Calculated properties

Within RPBE, interstitial oxygen at the asymmetric Σ27 grain boundary (1 -4 1)/(-11 -4 5) in body-centred cubic molybdenum (35.4° misorientation) (MLFF-screened site, rank 36 out of 87 counting from the most stable, areal solute concentration 0.79 atoms/nm²) (remark: not checked against measurements) is found to have a segregation energy from its most stable site in bulk Mo (negative if bound) of -1.47 eV.